Computed values

At the HSE level, a (101̄0) surface slab of YbAuSb (about 8 Å thick, with Pd for the outermost Au) shows a calculated band gap of 0.00 eV.
According to r²SCAN, orthorhombic HfTi₂Cu₃Ga₃ (No. 38) has a volume of 14.9 Å³ per atom.
At the HISS level, the (100) surface of LaCuO3 (P21/c) (12.8 Å film) shows an electron affinity of 2.49 eV.
At the BEEF-vdW level, RuIr2Co2 (R-3m) (remark: doubtful: it includes the strain energy of another functional's geometry) shows a formation energy of 0.12 eV per atom.
According to HISS+SOC, In8Ga4Sb5P7 (C2) (remark: doubtful: it includes the strain energy of another functional's geometry) has an energy of mixing from In2GaP3 and In2GaSb3 in the P-4m2 structure of 55.54 meV/atom.
According to GGA-PBEsol, Sn substituting for Ge (site 1 of 2) in SrMgRh2Ge2 (P4mm) (1 in 8) has a density of states within about 0.4 eV of the Fermi level of 0.408 states/eV per atom.
According to GGA-PBEsol, a neutral vacancy on the Sb sublattice (V_{Sb}) in orthorhombic Hf₃Pd₄Bi₂Sb₂ (No. 42) (33-atom cell, from the pure elements) has a formation energy of 4.33 eV.
At the r²SCAN level, rhombohedral HgRhF₆ (No. 148) shows a largest spin moment on one atom of 0.643 μB.
According to MACE-MPA-0 (machine-learned potential), orthorhombic Ta₃NbNi₁₂ (No. 71) has a formation energy of -0.34 eV per atom.
According to HSEsol, orthorhombic Al₄As₃Sb (No. 24) has a calculated widest gap near the Fermi level of 1.843 eV and a calculated gap between filled and empty levels of 1.843 eV.
According to r2SCAN-L, a neutral vacancy on the Ru sublattice (V_{Ru}) (next to 9 Al, 1 Ni and 4 Ru) in orthorhombic Ru₃NiAl₆ (No. 38) (30-atom cell, from the pure elements) (remark: doubtful: it includes the strain energy of another functional's geometry) has a formation energy of 1.93 eV.
At the optB88-vdW level, Co substituting for Ru (site 4 of 7) in Ru7Ir5 (P3m1) (4.76% Co) shows a density of states within about 0.4 eV of the Fermi level of 0.926 states/eV per atom.
According to HSE, PdAu2In (I-4m2) has a density of states within about 0.4 eV of the Fermi level of 0.277 states/eV per atom.
According to GGA-PBEsol, a Si atom occupying a B lattice site (Si_{B}) (next to 3 As and 1 P) in monoclinic B₄NP₂As (No. 8) (1 in 16) has a density of states within about 0.4 eV of the Fermi level of 0.123 states/eV per atom.
At the HSE level, tetragonal VNi₂Al(110) (No. 123) (3.7 Å film) shows a magnetic moment of 0.57 μB per atom.
At the GGA-PBEsol level, rhombohedral V₇Al (No. 166) shows a density of states within about 0.4 eV of the Fermi level of 1.316 states/eV per atom.
At the BEEF-vdW level, rhombohedral Sc₂SiSe(112̄0) (No. 166) (7.6 Å film) shows a work function of 4.24 eV.
According to HSE, a neutral Sn-on-Sr antisite in SrLaFeSnO6 (Pc) (40-atom cell) (remark: not the ground state) has a mean outward shift of the defect site's first shell of neighbours of 0.059 Å and a largest shift of a host atom of 0.149 Å.
According to r2SCAN+D3(BJ)-ATM, neutral Sc on the Mg site (Sc_{Mg}) in tetragonal MgSc₂InN (No. 123) (30-atom cell) has a density of states within about 0.4 eV of the Fermi level of 0.242 states/eV per atom.
According to WC, a neutral Cs vacancy (4-fold site) in Cs3OsO4 (I4/mmm) (32-atom cell) has a density of states within about 0.4 eV of the Fermi level of 0.483 states/eV per atom, a spin polarisation near the Fermi level of 35.94 %, a net spin moment of the cell of 2.805 μB and a largest spin moment on one atom of 0.520 μB.
According to GGA-PBEsol, CaGaI3 (C2/m) (remark: without LO-TO splitting) has a highest zone-center phonon of 191 cm⁻¹.
Measurements on undoped InP (zincblende, F-43m) find a band gap of 1.34 eV (300 K, direct). At the r²SCAN level, a Sr atom occupying an In lattice site (Sr_{In}) in zinc-blende InP (1 in 16) shows a calculated widest gap near the Fermi level of 0.996 eV and a calculated gap between filled and empty levels of 0.000 eV.
According to HSE, tetragonal HfTiMoNi (No. 99) has a calculated band gap of 0.00 eV.
According to r2SCAN+D4, a neutral Xe interstitial defect (Xeᵢ) in trigonal Cd₂Zn₂S₃Se (No. 156) (32-atom cell, from the pure elements) (remark: doubtful: it includes the strain energy of another functional's geometry) has a formation energy of 5.33 eV.
At the r2SCAN+D3(BJ) level, a Bi atom occupying a Sb lattice site (Bi_{Sb}) in monoclinic SbSe₂ (No. 12) (1 in 12) shows a lattice constant a of 11.29 Å, a lattice constant b of 4.031 Å, a lattice constant c of 7.944 Å, a mean distance from the doped site to its 5 nearest neighbours of 2.888 Å and a change in volume per atom of 0.306 %.
According to GGA-PBEsol, Ti substituting for Y (12-fold site) in Y2Pt5Si2 (P4/mmm) (1 in 8) has a substitution energy of 1.10 eV.
At the GGA-PBEsol level, a Zr atom occupying a Ca lattice site (Zr_{Ca}) in hexagonal Ca₂Mg₃Ir (No. 194) (1 in 12) shows a density of states within about 0.4 eV of the Fermi level of 0.612 states/eV per atom.
At the r²SCAN level, a Si atom occupying an As lattice site (Si_{As}) (5-fold site) in orthorhombic La₂Pd₄As₃Te (No. 21) (1 in 9) shows a density of states within about 0.4 eV of the Fermi level of 0.403 states/eV per atom.
At the r²SCAN level, orthorhombic CoCrO₄(110) (No. 63) (4.5 Å film) shows a magnetic moment of 0.50 μB per atom.
According to PET-MAD-S 1.6 (machine-learned potential), cubic AgInSn (No. 216) has a formation energy of 0.03 eV per atom.
At the MS2 level, tetragonal Ga₂BiSb (No. 115) (remark: doubtful: it includes the strain energy of another functional's geometry) shows an energy of mixing from GaSb and GaBi in the F-43m structure of 9.215 meV/atom.
At the HSE level, an Au atom occupying a Pt lattice site (Au_{Pt}) in skutterudite ThPt₄Ge₁₂ (1 in 8) shows a density of states within about 0.4 eV of the Fermi level of 0.349 states/eV per atom.